First-principles data

BaTeO$_{3}$ in #11, (001)-oriented surface, 13.5 Å film / SCAN / electron affinity: 2.32 eV
InGaSb$_{2}$ in #156, (11$\bar{2}$0)-oriented surface, 4.5 Å film / GGA-PBE / electron affinity: 3.51 eV
WMoTe$_{4}$ in #51, two-dimensional crystal, 1 layer / r²SCAN / electron affinity: 3.70 eV
rock salt PbS, (001)-oriented surface, 11.9 Å film / GGA-PBE / electron affinity: 3.03 eV; vs experiment: PbS (Fm-3m): electron affinity 4.6 eV (300 K)